formula  symmetry  case  functional  result
velikite (Cu₂HgSnS₄)  -  Se_Sn defect, 1 in 5  r2SCAN meta-GGA  lattice parameter a 5.555 Å; cell parameter along the c axis 11.04 Å; average of the 4 shortest interatomic distances from the doping site 2.503 Å; change in average atomic volume -0.226 %
Ca2BiF  P21/c  (001) surface, 10.3 Å film  GGA-PBEsol  EA 2.60 eV